[PBE0] LiCoBO3 in P-1, No. 2: bandgap calculated with the PBE0 hybrid functional = 5.50 eV
[a fit to the RPA's screening (on r2SCAN's bands)] K2TlCl3 in Cmcm: screening parameter μ = 1.21 Å⁻¹